First-principles data

Crystal	Space group	System	Functional	Remark	Result
calcium hexafluorosilicate	R-3	neutral oxygen in an interstitial position, 32 atoms/cell	DD-r²SCANH	-	calculated largest gap near EF 11.83 eV; calculated energy gap between occupied and unoccupied states 11.83 eV
Zr₃SnN	Cmcm	oxygen at the nitrogen position, 1/6 substitution	PBEsol	-	substitutional energy -1.29 eV
ordered Ga₂.₅Al₀.₅NAs₂	P3m1	neutral gallium on the arsenic site (site 3 of 4), 48-atom host supercell, chemical potentials taken from the elemental phases	LDA	doubtful: it includes the strain energy of another functional's geometry	formation energy 1.10 eV
Cs₂Tl₃Cl₅(100) surface	C2/m	t_film = 20.0 Å	HISS	-	calculated minimum direct band gap 4.133 eV
Ta₅W₄Zn(101) surface	P4/mmm	t_film = 12.7 Å	r²SCAN	-	density of states within about 0.2 eV of the Fermi energy 0.631 states/eV per atom
Ta₄C₂SbAs	P-6m2	aluminum at the arsenic position, 1/4 substitution	r²SCAN	-	density of states within about 0.4 eV of the Fermi energy 0.378 states/eV per atom
Mg₃Au₂In	Pmc2₁	neutral indium vacancy defect, 24 atoms/cell	HSE06	-	density of states within about 0.4 eV of the Fermi energy 0.290 states/eV per atom
Co₂ZnGe(110) surface	P4/mmm	t_film = 4.0 Å	r²SCAN+rVV10	-	density of states within about 0.2 eV of the Fermi energy 0.694 states/eV per atom; spin polarization near EF -35.46 %; highest spin magnetic moment among all atomic sites 1.649 Bohr magnetons
Fe3Co2Pt3Ni4	Pm	neutral Ni vacancy (next to 3 Co, 4 Fe, 3 Ni and 2 Pt), 24-atom cell, from the pure elements	HSE06	doubtful: it includes the strain energy of another functional's geometry	formation energy 1.98 eV
wurtzite MnTe	P63mc	(11-20) surface, 4.4 Å film	SevenNet-l3i5 (machine-learned potential)	not the ground state	surface energy per unit area 0.24 J/m2
Co₄PtNi₃	Pmma	zinc at the nickel position (site 3 of 3), 1/12 substitution	PBEsol	-	density of states within about 0.4 eV of the Fermi energy 1.156 states/eV per atom; spin polarization near EF -67.38 %; M_tot per cell 35.86 Bohr magnetons; highest spin magnetic moment among all atomic sites 1.750 Bohr magnetons
Ca₃CoMnO₆	R-3c	neutral cobalt vacancy defect, 44 atoms/cell	r²SCAN	-	M_tot per cell 23 Bohr magnetons; highest spin magnetic moment among all atomic sites 2.868 Bohr magnetons
MgBi₂F₁₂	P-1	-	evGW@r²SCAN	-	calculated energy gap between occupied and unoccupied states 7.488 eV
HfCuGe₂	P4/nmm	-	PBEsol	-	density of states within about 0.4 eV of the Fermi energy 0.367 states/eV per atom
MnFe₃Co₂(010) surface	Cmmm	t_film = 11.9 Å	HSE06	-	density of states within about 0.2 eV of the Fermi energy 0.256 states/eV per atom; spin polarization near EF -19.92 %; highest spin magnetic moment among all atomic sites 3.677 Bohr magnetons
NiIn2	Fddd	-	PBEsol	-	minimum optical phonon frequency ω_min at the Γ point (imaginary modes negative) 52.38 cm⁻¹
Ti3TaN	Pm-3m	C substituting for N, 1 in 8	PBEsol	-	density of states within about 0.4 eV of the Fermi energy 0.676 states/eV per atom
TaNi5	F-43m	neutral Ni vacancy (16-fold site), 24-atom cell	PBEsol	-	density of states within about 0.4 eV of the Fermi energy 0.892 states/eV per atom
CoAg2Al2	I4mm	(100) surface, 11.8 Å film	PBEsol	-	density of states within about 0.2 eV of the Fermi energy 0.481 states/eV per atom; spin polarization near EF -9.54 %; highest spin magnetic moment among all atomic sites 1.053 Bohr magnetons
Hf₃S₅Te	P31m	2D slab, 1 ML	r²SCAN+D3(BJ)	-	effective mass of electrons 0.44 m₀
Ag₂SiS₃(100) surface	Cmc2₁	t_film = 11.4 Å	r²SCAN	-	surface energy per unit area 0.16 J/m2
IrCu₃(10-10) surface	P6₃/mmc	t_film = 4.5 Å	r²SCAN+D3(BJ)	-	surface energy per unit area 2.14 J/m2
Ba₂EuCu₆Al₃	C2/m	-	HISS	-	calculated bandgap 0.00 eV
In₂GaAl₃P₆	P3m1	hafnium at the indium position (site 1 of 2), 1/6 substitution	PBEsol	doubtful	calculated largest gap near EF 0.772 eV
1T-niobium disulfide	-	vanadium at the niobium position, 1/9 substitution	PET-OMat-S (machine-learned potential)	doubtful: it includes the strain energy of another functional's geometry	substitutional energy 0.39 eV
Fe8Co7Ni	I4/mmm	neutral Co vacancy (site 2 of 4), 32-atom cell, from the pure elements	r²SCAN	-	formation energy 1.84 eV
LaAuS₂(001) surface	Pmma	t_film = 5.8 Å	r²SCAN	-	surface energy per unit area 0.30 J/m2
Sc2Te	I4/mmm	In substituting for Sc (5-fold site), 1 in 20	PBEsol	-	density of states within about 0.4 eV of the Fermi energy 0.966 states/eV per atom
Mg4ZnGa	-	(110) film, about 12 Å thick	HSE12	-	calculated bandgap 0.00 eV
PtAuMg₂	R-3m	-	MACE-MPA-0 (machine-learned potential)	-	average volume per atom 17.6 Å3/atom
Sc₄Cu₄Al₄In₃Sn	Immm	-	r²SCAN	-	average volume per atom 17.8 Å3/atom
Ba₂TbSbO₆(110) surface	Fm-3m	t_film = 6.0 Å	PBEsol	-	surface energy per unit area 1.37 J/m2